Calculated properties

| Crystal | Space group | System | Functional | Remark | Result |
|---|---|---|---|---|---|
| amorphous In-Ga-Zn oxide (In:Ga:Zn = 2:3:1) | - | O atom (bonded to 1 In, 1 Ga and 1 Zn; 2.77 Å from the defect) at an O vacancy holding one H (charge +1; as H on metal; the missing O was bonded to 1 In, 1 Ga and 1 Zn; nearest metals In at 1.7 Å, Zn at 2.1 Å, Ga at 2.4 Å, In at 3.2 Å and In at 3.4 Å) | LAK on r²SCAN geometries | such values missed their lab check; a learned potential made the glass; includes a lasting rearrangement of the glass | C_Q (e²qQ/h) of ¹⁷O 3.58 MHz |
| amorphous In-Ga oxide (In:Ga = 3:1) | - | O atom (bonded to 3 In and 1 Ga; 2.85 Å from the defect) at an O vacancy holding one H (charge +1; as H on metal; the missing O was bonded to 3 In; nearest metals In at 2.2 Å, In at 2.5 Å, In at 2.6 Å, In at 2.8 Å and Ga at 3.0 Å) | LAK on r²SCAN geometries | such values missed their lab check; a learned potential made the glass | C_Q (e²qQ/h) of ¹⁷O -1.74 MHz |
| H-terminated Ge(100)-(2×1) (one H per dimer atom) | - | C atom (in C2H6Ga; bonded to 3 H and Ga; one of 2 alike) of reacted GaMe3 (split into C2H6Ga (on Ge) and CH3 (on Ge)), adsorbed at an areal density of 0.78/nm² | HSE06 ΔSCF on r²SCAN+rVV10 geometries | not checked against measurements; other products may be lower | C 1s core-electron binding energy shift (ΔCEBE) from C attached to 3 H and one Ga in gaseous Me3Ga -0.99 eV |
| elementary step chd* → cyclo[CH2CHCHCHCHCH]* + H* on Rh(111) with coadsorbed CO at 7.9 per nm² | - | 1.01 nm² cell, chd: 1,3-cyclohexadiene | optB88-vdW//rev-vdW-DF2 | the same calculation in rev-vdW-DF2 missed its lab check on clean surfaces' barriers | activation energy from the adsorbed reactant 0.30 eV; reverse Ea relative to isolated adsorbed products 0.52 eV |
| Cu | Fm-3m | Pt impurity on the (111) surface, close-packed, square-faceted A steps separated by 12.4 Å terraces on unreconstructed vicinal (557), one Pt for every 7.6 Å of step | GGA-PBEsol | the same calculation in r2SCAN+rVV10 missed its lab check | step-edge binding energy Eb (most favourable terrace site to most favourable step site, positive for attraction to the step) 0.06 eV; change in step energy per unit length on moving Pt from the terrace to the step -7 meV/Å; dilute-limit Boltzmann estimate of log10(best step site occupancy/best terrace site occupancy) at 25 °C 0.9; dilute-limit Boltzmann estimate of log10(best step site occupancy/best terrace site occupancy) at 200 °C 0.6; dilute-limit Boltzmann estimate of log10(best step site occupancy/best terrace site occupancy) at 400 °C 0.4 |
| N vacancy with added H and F near the interface of Al2O3 on GaN(0001) | - | 1.5 Å deep in GaN, interface 1, Ga-face (0001) GaN/Al2O3 | r²SCAN | one site in one model; not checked against measurements | energy released on binding free H and F atoms, with the system held at charge 0 throughout 6.48 eV; energy released on binding free H and F atoms, with the system held at charge -1 throughout 7.14 eV; energy released on binding free H and F atoms, with the system held at charge -2 throughout 7.46 eV |
| gas-phase dissociation CoCp(CO)(NCMe)⁻ (in loosely held pieces) → CoCp(CO)⁻ + MeCN | - | NCMe: acetonitrile | ωB97M-V//ωB97X-D3(BJ) | not checked against measurements; the double hybrid and the other functionals disagree; the ion may have a lower form; spin-contaminated | 0 K dissociation energy 0.49 eV |
| ordered Hf0.5Zr0.5O2 | Pc | Al on the Zr site adjacent to Ti on the Hf site, polar orthorhombic phase, Hf and Zr in alternate (001) planes, charge -1, atom: Ti with 7 O at 1.89 to 2.62 Å, part of the defect | HSE06 ΔSCF on r²SCAN geometries | such values missed their lab check, which had only other elements | Ti 2p core-level binding energy shift relative to substitutional Ti on the Hf site in charge state 0 -0.41 eV |